Calculated properties

Crystal; Method; Te-F internuclear distance to the outgoing ligand in the undissociated reactant [angstrom]; Total Wiberg-Mayer bond index to the leaving ligand; Reciprocal of the compliance constant of the bond that breaks [N/m]; QTAIM charge of the leaving ligand in the reactant [e]; Electronic dissociation energy to unrelaxed fragments [kJ mol⁻¹]
gas-phase reaction TeHF → TeH + F; PBE0-D3(BJ); 1.909; 0.68; 380; -0.67; 351